crystal & space group & functional & result \\
\hline
K2S3O6 (potassium trithionate) & Pnma & r2SCAN & electrons per atom (filled shells, K 3p) 6.0; band centre from the valence band top (filled shells, K 3p) -11.79 eV; electrons per atom (filled shells, S 3p) 2.4; band centre from the valence band top (filled shells, S 3p) -4.26 eV; electrons per atom (filled shells, O 2p) 4.9; band centre from the valence band top (filled shells, O 2p) -3.53 eV \\
As1 F1 S1 & P21/m & r2SCAN+rVV10 & electrons per atom (filled shells, F 2p) 5.5; band centre from the valence band top (filled shells, F 2p) -4.77 eV \\
KTlTaBr6 & P-31c & r2SCAN+rVV10 & electrons per atom (filled shells, K 3p) 6.0; band centre from the valence band top (filled shells, K 3p) -14.43 eV; electrons per atom (filled shells, Tl 6s) 2.0; band centre from the valence band top (filled shells, Tl 6s) -5.20 eV; electrons per atom (filled shells, Tl 6p) 0.8; electrons per atom (filled shells, Ta 5d) 3.5 \\
Bi2 Hf2 Ir1 Rh1 & Pm & r2SCAN & electrons per atom (filled shells, Bi 6s) 1.6; band centre from the valence band top (filled shells, Bi 6s) -11.74 eV; electrons per atom (filled shells, Bi 6p) 3.5; band centre from the valence band top (filled shells, Bi 6p) -3.60 eV \\
NaLaPo2 & R-3m & r2SCAN+rVV10 & electrons per atom (filled shells, La 5d) 1.8; band centre from the valence band top (filled shells, La 5d) -1.86 eV; electrons per atom (filled shells, La 4f) 0.2; band centre from the valence band top (filled shells, La 4f) -0.80 eV; electrons per atom (filled shells, Po 6p) 4.7; band centre from the valence band top (filled shells, Po 6p) -1.44 eV \\
Cr2 Ga3 N3 V4 & C2/c & r2SCAN & electrons per atom (filled shells, V 3d) 3.7; band centre from the Fermi level (filled shells, V 3d) -2.58 eV; electrons per atom (filled shells, Cr 3d) 4.9; band centre from the Fermi level (filled shells, Cr 3d) -2.48 eV; electrons per atom (filled shells, Ga 4s) 1.1; band centre from the Fermi level (filled shells, Ga 4s) -6.82 eV \\
Au13 Ga2 & P-1 & r2SCAN & electrons per atom (filled shells, Au 5d) 9.7; band centre from the Fermi level (filled shells, Au 5d) -4.37 eV; electrons per atom (filled shells, Ga 4s) 1.4; band centre from the Fermi level (filled shells, Ga 4s) -6.83 eV; electrons per atom (filled shells, Ga 4p) 2.4; band centre from the Fermi level (filled shells, Ga 4p) -4.32 eV \\
Al1 Co4 Y4 & C2/m & r2SCAN & electrons per atom (filled shells, Y 4d) 2.1; band centre from the Fermi level (filled shells, Y 4d) -1.95 eV; electrons per atom (filled shells, Co 3d) 7.9; band centre from the Fermi level (filled shells, Co 3d) -2.08 eV; electrons per atom (filled shells, Al 3p) 2.5; band centre from the Fermi level (filled shells, Al 3p) -2.50 eV \\
Ba3 Ge1 In1 & C2/m & r2SCAN & electrons per atom (filled shells, Ba 5p) 6.0; band centre from the valence band top (filled shells, Ba 5p) -14.21 eV; electrons per atom (filled shells, In 5s) 1.6; band centre from the valence band top (filled shells, In 5s) -4.82 eV; electrons per atom (filled shells, In 5p) 3.0; band centre from the valence band top (filled shells, In 5p) -0.80 eV \\
Hf2MnSi2 & C2/m & r2SCAN & electrons per atom (filled shells, Hf 5d) 3.2; band centre from the Fermi level (filled shells, Hf 5d) -2.52 eV; electrons per atom (filled shells, Mn 3d) 5.9; band centre from the Fermi level (filled shells, Mn 3d) -2.46 eV; electrons per atom (filled shells, Si 3p) 3.0; band centre from the Fermi level (filled shells, Si 3p) -3.80 eV \\
Pd5AuBi4 & I4 & r2SCAN & electrons per atom (filled shells, Bi 6p) 3.0; band centre from the Fermi level (filled shells, Bi 6p) -3.40 eV \\
C13H9AuCl3N & P-1 & r2SCAN+rVV10 & electrons per atom (filled shells, C 2p) 2.8; band centre from the valence band top (filled shells, C 2p) -4.87 eV; electrons per atom (filled shells, Cl 3p) 5.4; band centre from the valence band top (filled shells, Cl 3p) -2.01 eV \\
Ni5 S1 Sn1 & P4/mmm & r2SCAN & electrons per atom (filled shells, S 3p) 4.6; band centre from the Fermi level (filled shells, S 3p) -7.27 eV \\
Cl6 Sc1 Sn1 Tl1 & P312 & r2SCAN+rVV10 & electrons per atom (filled shells, Sn 5p) 1.3; electrons per atom (filled shells, Cl 3p) 5.4; band centre from the valence band top (filled shells, Cl 3p) -2.58 eV \\
Al2 Au5 Ga2 & P-1 & r2SCAN & electrons per atom (filled shells, Al 3p) 2.3; band centre from the Fermi level (filled shells, Al 3p) -4.56 eV \\
C13H19N3O2 & P21 & r2SCAN+rVV10 & electrons per atom (filled shells, C 2p) 2.8; band centre from the valence band top (filled shells, C 2p) -4.97 eV; electrons per atom (filled shells, H 1s) 0.7; band centre from the valence band top (filled shells, H 1s) -5.03 eV; electrons per atom (filled shells, O 2p) 4.5; band centre from the valence band top (filled shells, O 2p) -3.86 eV \\